According to r2SCAN meta-GGA, hexagonal V$_{4}$AuGaN$_{2}$ (P-6m2, No. 187) has a sizes of spin moments (with spin-orbit coupling, V) of 0.69 μB and a net spin moment (with spin-orbit coupling) of 0.32 μB per formula unit.

At the r2SCAN meta-GGA level, rhombohedral K$_{7}$BaLu$_{2}$B$_{15}$O$_{30}$ (R32, No. 155) shows a distance to the next valence band of 0.00 eV.